First-principles data

* Na₃LiNiTeO₆ in C2: r2SCAN+U shifted to the HSE06 gap onset of direct absorption at 1 per μm 4.87 eV, calculated onset above band gap 0.83 eV, onset of direct absorption at 10 per μm 5.31 eV, direct absorption at 589 nm 0.00 per μm, efficiency of an ideal solar cell 0.5 μm thick by direct absorption 0.0 %